Calculated properties

compound, method, E_b(CO) [kJ/mol], E_b(CO2) [kJ/mol], ρ [g/cm3], largest free sphere diameter [Å]
silver bound at the gallium site in silica of chabazite topology with 0 Ge, r2SCAN-D4, 104, 41.2, 1.82, 3.0